Calculated properties

| compound | theory | net atomic charge of Ta in the product from Hirshfeld population analysis [e] |
|---|---|---|
| gas-phase addition pathway from Ta((CH₃)₃CN)(N(CH₃)₂)3 + SiH₄ to Ta((CH₃)₃CNH)(N(CH₃)₂)3(SiH₃) | ωB97X-D3(BJ) | 0.61 |